| crystal | space group | case | theory | result |
|---|---|---|---|---|
| zinc-blende InAs | - | - | r2SCAN | total magnetic moment per atom 0.00 μ_B/atom |
| ZrAgKS₃ | P2₁/m, no. 11 | neutral sulfur-site vacancy, at the S-rich extreme | r2SCAN+rVV10 | formation energy 1.89 eV |